Calculations on rutile TiO2 with 2 La for Ti and 1 O vacancy in 8 formula units (lowest arrangement found, (001) film at 0% biaxial strain, space group P1, the ideal rutile cell's axes a ≤ b) with r2SCAN+rVV10 (remark: this method missed its lab check; the rutile cell is partly reconstructed; r2SCAN+rVV10 missed a lab check of how strain shifts anatase's soft mode; undoped rutile TiO2 comes out much too soft) yield a soft-mode frequency along b of 221 cm-1, a soft-mode frequency along c of 208 cm-1 and a soft-mode share of the ionic permittivity along c of 0.12.